Simulation summary

We ran DFT-HSE06 on Ag₃In₂(PO₄)₃ (R3̄c, #167) and found that its ΔHf is -1.72 eV atom⁻¹.

We ran DFT-r2SCAN on TaNiPd₂ (I4/mmm, #139) and found that its ΔHf is -0.39 eV atom⁻¹.

When Li₂Sr₃CaY₂Mg₁₀N₁₂ (P3m1, #156) is calculated with DFT-r2SCAN, the ΔHf is -0.99 eV atom⁻¹.

When Ca2BiMnO6 (Cmc21) is calculated with DFT-HSE06, the ΔHf is -2.04 eV atom⁻¹.

When Cs2NaYH6 (Fm-3m) is calculated with PBE0, the ΔHf is -0.34 eV atom⁻¹.

When Cs2(N3)Br (I4/mmm) is calculated with r2SCAN+rVV10, the ΔHf is -0.85 eV atom⁻¹.

We ran DFT-r2SCAN on Sc₂AsP (R3̄m, #166) and found that its ΔHf is -1.64 eV atom⁻¹.

When In₈SeS₅Cl₆ (P31m, #157) is calculated with r2SCAN+rVV10, the ΔHf is -0.99 eV atom⁻¹.

When Ba₂Sr₂Ni₈V₇MoO₃₂ (P1, #1) is calculated with r2SCAN+U, the ΔHf is -2.25 eV atom⁻¹.

We ran DFT-r2SCAN on Lu₂N (P6̄m2, #187) and found that its ΔHf is -1.34 eV atom⁻¹.

When Ba₄Fe₃Cr(SO₄)₈ (P1, #1) is calculated with r2SCAN+U, the ΔHf is -2.04 eV atom⁻¹.

When YAl(BO₃)₂ (Ibam, #72) is calculated with DFT-r2SCAN, the ΔHf is -3.11 eV atom⁻¹.

We ran r2SCAN+U on V₂Mo₃O₁₂ (P1, #1) and found that its ΔHf is -2.12 eV atom⁻¹.

When NaU2Hf4P7 (P-6m2) is calculated with DFT-r2SCAN, the ΔHf is -1.28 eV atom⁻¹.

When TlBiO₃ (R3̄, #148) is calculated with r2SCAN+rVV10, the ΔHf is -0.93 eV atom⁻¹.

We ran DFT-r2SCAN on Ra₂BaSrRu₂O₉ (P6₃/mmc, #194) and found that its ΔHf is -2.30 eV atom⁻¹.

When Ni₄MnRe₄As₂TeO₂₈ (P312, #149) is calculated with r2SCAN+U+rVV10, the ΔHf is -1.56 eV atom⁻¹.

We ran DFT-HSE06 on YIn(BO₃)₂ (R3̄, #148) and found that its ΔHf is -2.69 eV atom⁻¹.

When Hf₅PbSnB₈ (P3m1, #156) is calculated with DFT-PBEsol, the ΔHf is -0.87 eV atom⁻¹.

When W₁₈Si₃₆H (Pmm2, #25) (without spin polarization) is calculated with DFT-r2SCAN, the ΔHf is -0.28 eV atom⁻¹.

Experiment gives VO2 (P21/c) a formation enthalpy of -717.6 kJ/mol (298.15 K). We ran r2SCAN+U on VO₂ (C2/c, #15) and found that its ΔHf is -2.44 eV atom⁻¹.

We ran DFT-HSE06 on SrAcAlTiO6 (F-43m) and found that its ΔHf is -3.35 eV atom⁻¹.

We ran r2SCAN+rVV10 on Pr₅InAs₄ (Cmcm, #63) and found that its ΔHf is -1.54 eV atom⁻¹.

We ran DFT-r2SCAN on MgCd₂O₃ (Immm, #71) and found that its ΔHf is -1.76 eV atom⁻¹.